Calculated properties

BiCuMnGeO6 (Pnma) by r2SCAN+U → formation energy -1.56 eV per atom